| Compound | Symmetry | Case | Method | Remark | Result |
|---|---|---|---|---|---|
| Pd3TlO4 | Fm-3m, #225 | negative charge carriers (e⁻) | r2SCAN + SOC | The undoped crystal's own electrons and holes change the coefficient by 10 μV/K or more up to 10¹⁸ per cm³ at 900 K, and the second set's often at heavier doping and lower temperature too. Those values hang on the gap, and on giving electrons and holes the same relaxation time. r2SCAN usually makes a gap too narrow. HSE06 gives these bands a gap of 1.96 eV | Seebeck coefficient S at T = 900 K and doping concentration 1e+18 cm⁻³ -695 μV/K; Seebeck coefficient S at T = 900 K and doping concentration 1e+19 cm⁻³ -594 μV/K; Seebeck coefficient S at T = 900 K and doping concentration 1e+20 cm⁻³ -402 μV/K; Seebeck coefficient S at T = 900 K and doping concentration 1e+21 cm⁻³ -235 μV/K |
| Al10Si2O19 | Pm, #6 | hole transport | HSE06 + SOC | The holes are so heavy that they may hop rather than move in bands, which the calculation assumes | maximum PF/τ at 300 K 3.0 ×10¹⁰ W/(m K² s); maximum PF/τ at 600 K 4.3 ×10¹⁰ W/(m K² s); maximum PF/τ at 900 K 5.1 ×10¹⁰ W/(m K² s) |
| AgYTeSe | P21, #4 | - | r2SCAN and r2SCAN+rVV10 | - | largest linear electro-optic coefficient 2.56 pm/V; maximum n³r 71.6 pm/V; max. EO figure of merit n³r/εr (εr parallel to the field) 3.96 pm/V |
| Sr2AgCuO4 | P4/mmm | - | HSE06 + SOC | - | undoped Seebeck coefficient α at 300 K (scattering rate ∝ DOS) 11 μV/K; undoped Seebeck coefficient α at 600 K (scattering rate ∝ DOS) 13 μV/K; undoped Seebeck coefficient α at 900 K (scattering rate ∝ DOS) 11 μV/K |